First-principles data

Formula & Space group & Theory & Result & expt. \\
\hline
orthorhombic Sn2RaP2 & Pnma, no. 62 & r2SCAN meta-GGA & ρ 6.01 g/cm^3; ΔE vs. competing phases 96 meV/atom; cohesive energy of the solid 3.41 eV/atom; total DOS at the Fermi energy 0.06 per eV per atom & - \\
DyIr3Be2 & P6/mmm & r2SCAN meta-GGA & ρ 14.63 g/cm^3; total DOS at the Fermi energy 0.548 per eV per atom & - \\
Li2ZnAl & F-43m & r2SCAN meta-GGA & ρ 3.00 g/cm^3; cohesive energy of the solid 2.29 eV/atom; total DOS at the Fermi energy 0.23 per eV per atom & - \\
monoclinic Ni3Tc2Hf5Sb5 & C2, no. 5 & r2SCAN meta-GGA & ρ 10.50 g/cm^3; ΔE vs. competing phases 12 meV/atom; cohesive energy of the solid 5.32 eV/atom; total DOS at the Fermi energy 0.62 per eV per atom & - \\
TaMoH3 & P4/nmm & r2SCAN meta-GGA & ρ 11.21 g/cm^3; ΔE vs. competing phases 75 meV/atom; cohesive energy of the solid 4.15 eV/atom; total DOS at the Fermi energy 0.38 per eV per atom & - \\
hexagonal Cd2La & P6/mmm, no. 191 & r2SCAN meta-GGA & ρ 7.53 g/cm^3; ΔE vs. competing phases -41 meV/atom; cohesive energy of the solid 2.44 eV/atom; total DOS at the Fermi energy 0.69 per eV per atom & - \\
orthorhombic CuIrLi2 & Pmmm, no. 47 & r2SCAN meta-GGA & ρ 8.87 g/cm^3; cohesive energy of the solid 3.64 eV/atom; total DOS at the Fermi energy 0.446 per eV per atom & - \\
trigonal NbInHg2F6 & P-31m, no. 162 & r2SCAN+rVV10 & ρ 6.79 g/cm^3; ΔE vs. competing phases 60 meV/atom; cohesive energy of the solid 3.98 eV/atom; total DOS at the Fermi energy 0.08 per eV per atom & - \\
monoclinic FeGeSe2 & Pc, no. 7 & r2SCAN meta-GGA & ρ 4.94 g/cm^3; ΔE vs. competing phases 52 meV/atom; cohesive energy of the solid 3.67 eV/atom & - \\
KLiCd2Bi2 & P-3m1 & r2SCAN meta-GGA & ρ 6.34 g/cm^3; ΔE vs. competing phases 16 meV/atom; cohesive energy of the solid 1.90 eV/atom; total DOS at the Fermi energy 0.05 per eV per atom & - \\
tetragonal bismuth arsenate & I4_1/amd, no. 141 & r2SCAN meta-GGA & ρ 6.76 g/cm^3; ΔE vs. competing phases 17 meV/atom; cohesive energy of the solid 4.17 eV/atom & BiAsO4 (monoclinic, P21/c): density 7.14 g/cm³ (298 K) \\
Ti5N4S & R-3m & DFT (PBEsol) & ρ 5.28 g/cm^3; total DOS at the Fermi energy 0.58 per eV per atom & - \\
Li3H & R-3m & r2SCAN meta-GGA & ρ 0.65 g/cm^3; cohesive energy of the solid 1.95 eV/atom; total DOS at the Fermi energy 0.216 per eV per atom & - \\
rhombohedral nickel hexafluorosilicate & R-3, no. 148 & r2SCAN+U & ρ 3.86 g/cm^3; ΔE vs. competing phases -25 meV/atom & - \\
orthorhombic KCa4B3O9 & Amm2, no. 38 & r2SCAN meta-GGA & ρ 3.10 g/cm^3; ΔE vs. competing phases 31 meV/atom; cohesive energy of the solid 6.13 eV/atom & - \\
orthorhombic barium metasilicate & - & r2SCAN meta-GGA & ρ 4.41 g/cm^3; ΔE vs. competing phases 15 meV/atom; cohesive energy of the solid 6.27 eV/atom & density 4.399 g/cm³ (orthorhombic, 298 K) \\